DFT results

HSE06 on r2SCAN+rVV10 geometries gives wurtzite Al0.75Sc0.25N with 8.33% Y on the cation sublattice (zero stress, one Al32Sc12Y4N48 special quasirandom structure (SQS)) (remark: this method missed its lab check) a computed band gap (counting any defect levels) of 4.51 eV. rev-vdW-DF2 predicts that solid Ga(acac)(Me)2 (hypothetical molecular crystal isostructural with its indium counterpart, space group P-1, 2 formula units per primitive cell) has a mean Ga-O bond length of 1.994 Å, a mean Ga-C bond length of 1.965 Å, a shortest intermolecular C-H contact of 2.77 Å, a shortest intermolecular H-H contact of 2.37 Å, a shortest intermolecular C-C contact of 3.54 Å and a shortest intermolecular Ga-O contact of 3.10 Å. transition-state theory on rev-vdW-DF2//r2SCAN+rVV10 gives the reaction Zr(NMe2)4 → C8H23N4Zr* + H* (by C-H scission; Zr(NMe2)4 = tetrakis(dimethylamido)zirconium) on pristine Cu(111) (0.88 nm² slab cell, gas phase at 10 Pa) (remark: this method missed its lab check on sticking probabilities; assumes that the H is carried off; crowded by its periodic images; with estimated vibrations) a log10 of the net rate per site in s⁻¹, ignoring competing reactions (150 °C) of 4.1, a log10 of the net rate per site in s⁻¹, ignoring competing reactions (250 °C) of 3.0, a log10 of the net rate per site in s⁻¹, ignoring competing reactions (350 °C) of 1.9 and a log10 of the net rate per site in s⁻¹, ignoring competing reactions (450 °C) of 1.1. RPBE + a Boltzmann size-effect model gives LaPd2Si2 (space group No. 139) (single-crystalline, specularity parameter p = 0, average over crystal orientations) (remark: not checked against measurements; its bulk resistivity comes from a calculation that missed its lab check) a thin-film resistivity at 295 K (5 nm thick) of 35.6 μΩ cm, a thin-film resistivity at 295 K (10 nm thick) of 28.6 μΩ cm, a thin-film resistivity at 295 K (20 nm thick) of 24.9 μΩ cm and a thin-film resistivity at 295 K (50 nm thick) of 22.8 μΩ cm. r2SCAN+rVV10 predicts that the etch step (*O)3SiF + CH3F(g) → (*O)2SiF2 + *OCH3 (CH3F breaking the Si-O back bond) on OH-terminated amorphous SiO2 (4.1 OH nm⁻²) (attack on the 1.63 Å bond of the Si with pre-reaction bonds to F (1.58 Å) and O (1.60, 1.61, 1.63 Å), in a cell of 1.45 nm²) (remark: this method missed its lab check on barriers; one patch of a glass that a learned potential made; one site of one small amorphous model; the reference surface relaxed to a lower form; the surface is metastable, as it has a lower form) has an activation barrier (from the adsorbed state) of 2.51 eV, a transition-state energy (relative to the separated reactants) of 2.08 eV, a reverse barrier of 3.54 eV and an overall barrier (largest rise from any state to a later one) of 2.51 eV. rev-vdW-DF2 predicts that the reaction Ti(N(CH3)2)2(NH2)Cl* → Ti(N(CH3)2)2(NH2)* + Cl* on N/Ti-terminated TiN(100) has a Ti-Cl distance in the transition state (breaking bond) of 3.65 Å, a magnitude of the transition state's imaginary frequency (rigid slab) of 54 cm-1, a net Bader charge on the adsorbate in the transition state of -0.56 e and a zero-point correction to the forward barrier of -0.07 eV. DFT-PBEsol gives silver at a substitutional site in hcp Co (space group No. 194) (remark: the same calculation in RPBE missed its lab check) a lowest principal value of the elastic dipole (positive if it expands the crystal) of 9.7 eV, a middle principal value of the elastic dipole (positive if it expands the crystal) of 9.8 eV and a highest principal value of the elastic dipole (positive if it expands the crystal) of 9.8 eV. DFT-HSE06 predicts that wurtzite-structure AlN with an overall cation-site La fraction of 8.33% and the dopants placed only in every other basal plane (unstrained single-domain Al44La4N48 supercell) (remark: the same calculation in r2SCAN+rVV10 missed its lab check) has a piezoelectric constant d33 of 4.9 pm/V, a piezoelectric constant d31 of -2.3 pm/V, a piezoelectric constant d15 of -5.0 pm/V and a piezoelectric constant d33,f of a clamped film (along c) of 3.60 pm/V. DFT-r2SCAN gives vanadium on a niobium site at a coherent twin boundary (CTB) on (112) in Nb (space group No. 229) (after a lateral shift from the ideal structure) a Bader charge of V (on the site nearest the fault plane) of 0.24 e, a distance from V to its nearest atom (on the site nearest the fault plane) of 2.77 Å, a Bader charge of V (far from the fault) of 0.24 e, a distance from V to its nearest atom (far from the fault) of 2.827 Å and a relaxation volume (far from the fault) of -3.4 Å³. LAK ΔSCF on r2SCAN geometries predicts that a Zn atom (neighbours O at 1.96, 2.00, 2.06, 2.11 and 2.17 Å; nearest metal Ga at 2.75 Å; 3.37 Å from the defect) at an O vacancy (charge +2; the missing O was bonded to 3 Ga; nearest metals Ga at 2.4 Å, Ga at 2.5 Å, Ga at 2.6 Å, Ga at 2.8 Å and Zn at 3.0 Å) in amorphous GaZnO_x (Ga/Zn = 2/1) (remark: not checked against measurements; a learned potential made the glass; includes a lasting rearrangement of the glass; without the cell's charged background, about 0.2 eV higher per unit of positive charge) has a core-level Zn 2p binding-energy shift (relative to its element's mean in the defect-free film) of -0.42 eV. r2SCAN ΔSCF on r2SCAN+rVV10 geometries predicts that a surface Mo atom (bonded to 2 O and 10 Mo, and to N of the adsorbate; 1.1 Å below the adsorbate-free surface's top heavy atom) beside intact adsorbed Sn(NMe2)4 on Mo(110)-(2×1)-O (θ = 1/2, 3-fold hollow sites) (areal coverage of 0.89 per square nanometer) (remark: its lab check passed, but had no case like this) has a core-level Mo 3d5/2 binding energy (from the Fermi level, calibrated to one measured line) of 228.36 eV, a core-level Mo 3d5/2 binding-energy shift (relative to the substrate's own line) of 0.46 eV, an initial-state part of the Mo 3d5/2 shift (relative to the substrate's own line) of 0.50 eV and a final-state (screening) part of the Mo 3d5/2 shift (relative to the substrate's own line) of -0.04 eV. r2SCAN+rVV10 gives an MFM capacitor at V = 0 (film: Pca21 Hf0.5Zr0.5O2 (001), both electrodes: Mo (110)) (abrupt-interface single-domain slab with 8 cation planes, ordered cation arrangement, -1% equibiaxial strain, film lattice imposed in plane on bcc Mo, zero of polarization at cubic fluorite) (remark: this method missed its lab check; includes any change in the interface's bonding) a change in the electron barrier on polarization switching (pointing away from the electrode minus toward it) of 0.01 eV, a change in the electron barrier on polarization switching (pointing away from the electrode minus toward it, scaled to a thick film) of 0.01 eV and an effective screening length of 0.001 Å. B3LYP-D4/C-PCM gives the first transition state in the aqueous cleavage of the Ti-O bond of Ti(OH)3-OSi(OH)3 (a cluster model of a silicate of Ti) by F⁻ (3 further explicit waters, etchant at 1 mol/L, a path on which the metal first binds the new group; at this point: Ti-F forms) a Ti-O distance (bond to the leaving group) of 1.840 Å, a magnitude of the imaginary frequency of 120 cm-1, a Ti-F distance (forming bond) of 2.720 Å and an angle between the forming bond and the bond to the leaving group of 80 degrees. HSE06 on r2SCAN geometries gives an O atom (neighbours Ga at 1.90 Å (which has 3 O), Ga at 1.91 Å (4 O), Zn at 2.03 Å (4 O), Zn at 2.36 Å (4 O); 2.59 Å from the defect) at an O vacancy (charge +1; the missing O was bonded to 2 Ga and 1 Zn; nearest metals Ga at 1.7 Å, Ga at 1.7 Å, Zn at 2.0 Å, Zn at 3.1 Å and Zn at 3.5 Å) in In-Ga-Zn oxide (amorphous, 1:3:6 metal atomic ratio) (remark: not checked against measurements; a learned potential made the glass; this form is never the stable one in HSE06) an isotropic ¹⁷O hyperfine coupling of -87.0 MHz, a principal ¹⁷O hyperfine value (smallest in size) of -78.0 MHz, a principal ¹⁷O hyperfine value (middle in size) of -79.0 MHz and a principal ¹⁷O hyperfine value (largest in size) of -104 MHz. TASK on r2SCAN geometries predicts that gallium-doped SiGe (F-43m) with a dopant concentration of 7.3×10²⁰ atoms/cm³ (3.12% of the germanium replaced) (ordered alloy, periodically repeated neutral dopants, lattice constants fixed at the undoped r2SCAN values, no SOC) (remark: not checked against measurements) has a computed band gap of the undoped host of 1.106 eV. r2SCAN+rVV10 predicts that the reaction C5H13O3Si* + H* → C5H14O3Si at a full inhibitor layer of trimethoxy(propyl)silane (bound by Si(nPr)(OMe)3 + H* → SiC5H13O2* + CH4O; 2.0 per nm²) on amorphous TiO2 surface with an OH density of 4.1 nm⁻² (lateral cell area: 1.46 nm²) (remark: one patch of a glass that a learned potential made) has a H-O distance at the transition state (a bond that the reaction forms) of 1.15 Å, a O-H distance at the transition state (a bond that the reaction breaks) of 1.30 Å and a lower bound on the transition state's imaginary frequency of 566 cm-1.